DFT results

r²SCAN gives Zr6Pd16Al7 [No. 225] a shear elastic modulus of 64 GPa and a Young's modulus of elasticity of 170 GPa.
r2SCAN+U predicts that CuBeAlO4 [No. 62] has a K_0 of 219 GPa.
r2SCAN+rVV10 gives Cs2TiSi2Te6 [C2/m] a magnetic moment per atom of 0.00 μB/atom.
r²SCAN gives the (010) Ni2PtSi6 surface [No. 15] (nonmagnetic calculation) an E_surf of 1.01 J m⁻².
r²SCAN predicts that Cu4ZnAl [No. 59] has a heat of formation of -0.17 eV/atom.
r²SCAN predicts that Zr3Ga2 [No. 127] has a K_0 of 116 GPa.
r2SCAN+U gives the (1-11) surface of Cu3Ge2Nb2O12 [P1] an E_surf of 0.88 J m⁻².
r²SCAN gives Sc5Sb4Se [No. 71] a heat of formation of -1.26 eV/atom.
r2SCAN+U predicts that the (010) TiWO4 surface [No. 65] (on: anion) has a H adsorption energy at an anion site of -0.07 eV.
r²SCAN predicts that the (100) surface of Fe6Ni16Si7 [Fm-3m] has an E_surf of 2.22 J m⁻².
r²SCAN predicts that RbLa4As2Te3 [No. 166] has a heat of formation of -1.81 eV/atom.
r²SCAN gives ZrRuTe4 [P21/m] a volumetric mass density of 6.88 g/cc, an energy relative to the most stable decomposition products of 129 meV/atom, a cohesion energy of 4.11 eV/atom and an electronic density of states at the Fermi level N(E_F) of 0.73 per eV per atom.
r²SCAN gives ScTiN2 [No. 129] a volumetric mass density of 4.83 g/cc, an energy relative to the most stable decomposition products of 30 meV/atom, a cohesion energy of 6.61 eV/atom and an electronic density of states at the Fermi level N(E_F) of 0.30 per eV per atom.
the study of doping limits (r2SCAN, against HSE06's band edges) gives PbIn2O5 [No. 63] an n-type pinning energy below the CBM of -0.74 eV and a p-type doping limit relative to the valence band maximum of 1.66 eV.
r2SCANh predicts that CuNbO3 [R3c] has a heat of formation of -2.12 eV/atom.
r²SCAN gives Sr3Cu2Al2O5Se2 [I4/mmm] a volumetric mass density of 5.63 g/cc, an energy relative to the most stable decomposition products of 43 meV/atom and a cohesion energy of 5.26 eV/atom.
r2SCAN+rVV10 predicts that NaPrTe2 [No. 166] has a volumetric mass density of 5.22 g/cc and an energy relative to the most stable decomposition products of -68 meV/atom.
HSE06+D3 gives RaS [Cmcm] a computed energy gap of 3.08 eV.
r²SCAN predicts that the (01-13) Zr2O surface [No. 164] has an E_surf of 1.77 J m⁻².
BEEF-vdW, on RPBE's structures gives the (001) surface of Ti4Ta3GaAlC6 [P2/m] (slab: large) a H adsorption energy (BEEF-vdW) of -0.31 eV, a N adsorption energy (BEEF-vdW) of -1.35 eV and a difference in adsorption energies ΔE_ads(H) − ΔE_ads(N) at the BEEF-vdW level of 1.05 eV.
HSE predicts that Mg2ZnN2 [No. 139] has a computed lowest direct bandgap of 3.27 eV.
r²SCAN gives Mg3Pd20Si6 [No. 225] a heat of formation of -0.66 eV/atom.
r2SCAN+rVV10 gives La12CoNi9Ir2Al12 [No. 157] a volume per atom of 19.9 Å³/atom.
r²SCAN predicts that Ti2Ta2SiB6 [No. 187] has a volumetric mass density of 8.30 g/cc, an energy relative to the most stable decomposition products of 63 meV/atom, a cohesion energy of 6.98 eV/atom and an electronic density of states at the Fermi level N(E_F) of 0.33 per eV per atom.